DFT results

initially bare Si(111), with adatoms and rest atoms (2×2), after adsorbing 2.0 HF per nm², 1.53 nm² cell by HSE06//r²SCAN+rVV10 (remark: a rebuilt layer, which a real surface needn't reach; r2SCAN+rVV10 missed its lab check on level shifts) => HOMO level of the slab's upper half relative to vacuum -5.69 eV, local LUMO energy in the slab's upper half (vacuum level as zero) -4.08 eV